Crystal, Space group, Case, Method, Result, experimental value
W4S5Se3, P3m1, -1% biaxial strain parallel to (0001), LDA, calculated smallest direct gap 1.665 eV, -
ilmenite CdSnO3, R-3, -, r2SCAN, volume 13.1 Å³/atom, -
lead iron tin oxide (PbFe2SnO6), P4/mmm, -, PBE, magnetic moment 0.63 μB/atom, -
Fe2Pt2PdNi, Cm, +3.6% uniaxial strain along [100], LDA, lattice constant a 8.455 Å; lattice constant b 3.695 Å; lattice constant c 5.222 Å; density 14.23 g/cm³; mean distance to the nearest neighbour 2.592 Å; shortest distance from Pt to its first shell of neighbours 2.586 Å, -
Ti3Ta3C4Si2, P3m1, +1.6% biaxial strain parallel to (0001), r2SCAN, calculated band gap 0.00 eV, -
SnWS3Se, P3m1, -, rVV10, density of states at the Fermi level 0.372 states/eV per atom, -
TiCo6Ge4Si2, P-6m2, -, vdW-DF-cx, volume 12.4 Å³/atom, -
rock-salt CsCl, Fm-3m, -, GW (G0W0 from PBE), calculated band gap 7.63 eV, CsCl (Pm-3m): band gap 8.3 eV